Simulation summary

1. β-Si3N4 (space group P63/m), C on Si's site next to P on Si's site: HSE binding energy (positive if they attract) (Fermi level at the valence band's top) -0.10 eV, binding energy (positive if they attract) (Fermi level at mid-gap) 0.35 eV, binding energy (positive if they attract) (between neutral defects) 2.01 eV
2. Th₂O₉P₂ (space group No. 64), F substituting for O (F_O), on the 4a site, fractional coordinates 0, 0, 0: r2SCAN with HSE06 band edges (remark: further charges may be stable) transition level above valence band (+1/0) 5.68 eV, transition level below conduction band (+1/0) 1.27 eV
3. Mo₃Y₂O₁₂ (space group No. 32), Y interstitial (Yᵢ), growth conditions most conducive to defect formation: r2SCAN with HSE06 band edges (remark: further charges may be stable) formation energy with Fermi level at valence band top (charge +3) -7.30 eV, formation energy with Fermi level at valence band top (charge +2) -4.96 eV
4. Bi₃Mg₃La (space group No. 148), Al substituting for Mg (Al_Mg), growth conditions most conducive to defect formation: r2SCAN+rVV10 with HSE06 band edges (remark: further charges may be stable) formation energy with Fermi level at valence band top (charge +1) 0.15 eV, formation energy with Fermi level at valence band top (charge 0) 1.12 eV
5. In₂Ca₃Si₃O₁₂ garnet, Dy substituting for Ca (Dy_Ca): r2SCAN with HSE06 band edges (remark: further charges may be stable) unpaired electrons outside 4f shells (charge +1) 0.00, unpaired electrons outside 4f shells (charge 0) 1
6. Ti₃SiO (space group No. 63), (130) facet, top layer Si, then Ti: r²SCAN surface energy 1.58 J/m2
7. Al₂Ca₃As₄ (space group No. 15), O substituting for As (O_As), frac. coords [0.15, 0.09, 0.94], Wyckoff symbol 8f: r2SCAN with HSE06 band edges (remark: further charges may be stable) zero phonon line (hole capture at charge -1) 1.13 eV, relaxation energy (hole capture at charge -1) 0.58 eV, mean phonon energy (hole capture at charge -1) 34 meV, lower bound on the Huang Rhys factor (hole capture at charge -1) 17.2, classical barrier to nonradiative capture (hole capture at charge -1) 0.13 eV, emission peak if radiative (hole capture at charge -1) 0.55 eV
8. L12 TiIr3 (space group Pm-3m), (111) surface, ending in TiIr3 over TiIr3: r²SCAN outer atoms move out from slab middle (Ir) -0.06 Å, outer atoms move out from slab middle (Ti) -0.10 Å